DFT results

Calculations on antimony on the selenium site (SbSe) (site 2 of 2) in Se2S in P2_1 (substituted fraction x = 1/24) with DFT (LDA) (remark: doubtful) yield a calculated widest gap near the Fermi level of 0.583 eV.